Simulation summary

Q: What does GGA-PBEsol give for C15 Bi2Cs (lattice fixed to that of RbBi2)?
A: The calculated energy gap is 0.00 eV.
In the lab, unstrained Bi2Cs (Fd-3m) shows a band gap of 0 eV (a metal, no gap).

Q: What does GFN1-xTB (tight binding) give for CN4Si2 (space group Aea2) (+2% biaxial (001) strain at constant perpendicular cell length)?
A: The calculated energy gap is 3.71 eV.